Calculated properties

Task: estimate the DFT-PBE result for AgCuSn (space group I4/mmm).
Answer: theoretical band gap 0.0 eV

Task: estimate the DFT-PBEsol result for CoNi₂Sn₆ (space group I4/mmm, tetragonal).
Answer: density of states within about 0.2 eV of the Fermi level 0.429 states/eV per atom

Q: What does DFT-PBE give for S₂Sc₂Se (space group I-4m2, tetragonal)?
A: The formation energy is -1.6 eV per atom.

Task: estimate the PET-OMat-S (machine-learned potential) result for CoCu₂Ni (space group P4mm, tetragonal) (-2.4% biaxial strain in the (001) plane).
Answer: volume 11 Å³ per atom